{"compound": "Nb₆CoSn₂ intermetallic", "space_group": "P6̄2m", "method": "r2SCAN", "electrons per atom (filled shells, Sn 5p)": 2.8, "band centre from the Fermi level (filled shells, Sn 5p) [eV]": -3.26}
{"compound": "CsCoNpS3", "space_group": "Cmcm", "method": "r2SCAN+rVV10", "electrons per atom (filled shells, Cs 5p)": 6.0, "band centre from the valence band top (filled shells, Cs 5p) [eV]": -8.94, "electrons per atom (filled shells, Co 3d)": 7.6, "band centre from the valence band top (filled shells, Co 3d) [eV]": -2.23, "electrons per atom (filled shells, Np 6d)": 2.4, "electrons per atom (filled shells, Np 5f)": 4.0}
{"compound": "In₂SnBr₆ (indium tin bromide)", "space_group": "R3", "method": "r2SCAN+rVV10", "electrons per atom (filled shells, In 5s)": 1.4, "band centre from the valence band top (filled shells, In 5s) [eV]": -3.16, "electrons per atom (filled shells, In 5p)": 1.2, "electrons per atom (filled shells, Sn 5s)": 1.9, "band centre from the valence band top (filled shells, Sn 5s) [eV]": -5.15, "electrons per atom (filled shells, Sn 5p)": 1.4}
{"compound": "Mg₄ZrPt₅ intermetallic", "space_group": "P4/mmm", "method": "r2SCAN", "electrons per atom (filled shells, Zr 4d)": 3.0, "band centre from the Fermi level (filled shells, Zr 4d) [eV]": -2.90, "electrons per atom (filled shells, Pt 5d)": 9.3, "band centre from the Fermi level (filled shells, Pt 5d) [eV]": -3.56}
{"compound": "EuOsO₄ (europium osmium oxide)", "space_group": "P1̄", "method": "r2SCAN", "electrons per atom (filled shells, O 2p)": 4.8, "band centre from the Fermi level (filled shells, O 2p) [eV]": -4.05}
{"compound": "Ba₂In₃Ga₄Ge (barium indium gallium germanide)", "space_group": "P4̄m2", "method": "r2SCAN", "electrons per atom (filled shells, Ba 5p)": 5.9, "band centre from the Fermi level (filled shells, Ba 5p) [eV]": -14.07, "electrons per atom (filled shells, In 5s)": 1.1, "band centre from the Fermi level (filled shells, In 5s) [eV]": -5.96, "electrons per atom (filled shells, In 5p)": 2.2, "band centre from the Fermi level (filled shells, In 5p) [eV]": -3.23}
{"compound": "LaRh₂Ga₃ intermetallic", "space_group": "Cmcm", "method": "r2SCAN", "electrons per atom (filled shells, Ga 4s)": 1.1, "band centre from the Fermi level (filled shells, Ga 4s) [eV]": -7.00, "electrons per atom (filled shells, Ga 4p)": 2.0, "band centre from the Fermi level (filled shells, Ga 4p) [eV]": -3.30}
{"compound": "pyrophanite (manganese titanate)", "space_group": "R3̄", "method": "r2SCAN+U", "electrons per atom (filled shells, Mn 3d)": 5.1, "band centre from the valence band top (filled shells, Mn 3d) [eV]": -2.34, "electrons per atom (filled shells, Ti 3d)": 1.9, "band centre from the valence band top (filled shells, Ti 3d) [eV]": -4.08, "electrons per atom (filled shells, O 2p)": 5.0, "band centre from the valence band top (filled shells, O 2p) [eV]": -3.55}
{"compound": "KAlW2O8", "space_group": "P-3m1", "method": "r2SCAN", "electrons per atom (filled shells, K 3p)": 6.0, "band centre from the valence band top (filled shells, K 3p) [eV]": -10.78, "electrons per atom (filled shells, Al 3p)": 0.6, "band centre from the valence band top (filled shells, Al 3p) [eV]": -4.53, "electrons per atom (filled shells, W 5d)": 3.2, "band centre from the valence band top (filled shells, W 5d) [eV]": -3.57}
{"compound": "CaScGe (calcium scandium germanide)", "space_group": "P4/nmm", "method": "r2SCAN", "electrons per atom (filled shells, Sc 3d)": 1.9, "band centre from the Fermi level (filled shells, Sc 3d) [eV]": -1.55, "electrons per atom (filled shells, Ge 4s)": 1.6, "band centre from the Fermi level (filled shells, Ge 4s) [eV]": -8.30, "electrons per atom (filled shells, Ge 4p)": 4.0, "band centre from the Fermi level (filled shells, Ge 4p) [eV]": -2.01}
{"compound": "HfTi₂NbN₄ (hafnium titanium niobium nitride)", "space_group": "P2/m", "method": "r2SCAN", "electrons per atom (filled shells, Hf 5d)": 2.3, "band centre from the Fermi level (filled shells, Hf 5d) [eV]": -5.05, "electrons per atom (filled shells, Ti 3d)": 2.5, "band centre from the Fermi level (filled shells, Ti 3d) [eV]": -4.00, "electrons per atom (filled shells, Nb 4d)": 3.5, "band centre from the Fermi level (filled shells, Nb 4d) [eV]": -4.09}
{"compound": "Y₃RuZn₈ intermetallic", "space_group": "R3m", "method": "r2SCAN", "electrons per atom (filled shells, Y 4d)": 2.7, "band centre from the Fermi level (filled shells, Y 4d) [eV]": -1.99, "electrons per atom (filled shells, Ru 4d)": 7.7, "band centre from the Fermi level (filled shells, Ru 4d) [eV]": -1.48, "electrons per atom (filled shells, Zn 3d)": 9.9, "band centre from the Fermi level (filled shells, Zn 3d) [eV]": -7.44}
{"compound": "Sc8P3NS3", "space_group": "R-3m", "method": "r2SCAN", "electrons per atom (filled shells, Sc 3d)": 1.8, "band centre from the Fermi level (filled shells, Sc 3d) [eV]": -2.90, "electrons per atom (filled shells, P 3p)": 4.1, "band centre from the Fermi level (filled shells, P 3p) [eV]": -3.44, "electrons per atom (filled shells, N 2p)": 4.3, "band centre from the Fermi level (filled shells, N 2p) [eV]": -4.15}
{"compound": "Nb3V8Pt", "space_group": "R3m", "method": "r2SCAN", "electrons per atom (filled shells, Nb 4d)": 4.3, "band centre from the Fermi level (filled shells, Nb 4d) [eV]": -1.82, "electrons per atom (filled shells, V 3d)": 4.0, "band centre from the Fermi level (filled shells, V 3d) [eV]": -1.53, "electrons per atom (filled shells, Pt 5d)": 8.8, "band centre from the Fermi level (filled shells, Pt 5d) [eV]": -4.04}
{"compound": "ScTa₅Ru₆ intermetallic", "space_group": "Cmmm", "method": "r2SCAN", "electrons per atom (filled shells, Sc 3d)": 1.8, "band centre from the Fermi level (filled shells, Sc 3d) [eV]": -3.23, "electrons per atom (filled shells, Ta 5d)": 3.8, "band centre from the Fermi level (filled shells, Ta 5d) [eV]": -3.71, "electrons per atom (filled shells, Ru 4d)": 7.3, "band centre from the Fermi level (filled shells, Ru 4d) [eV]": -3.60}
{"compound": "FrP₂IO₈", "space_group": "C2/m", "method": "r2SCAN", "electrons per atom (filled shells, P 3p)": 1.1, "band centre from the valence band top (filled shells, P 3p) [eV]": -5.34, "electrons per atom (filled shells, I 5p)": 2.1, "band centre from the valence band top (filled shells, I 5p) [eV]": -7.83, "electrons per atom (filled shells, O 2p)": 4.9, "band centre from the valence band top (filled shells, O 2p) [eV]": -3.28}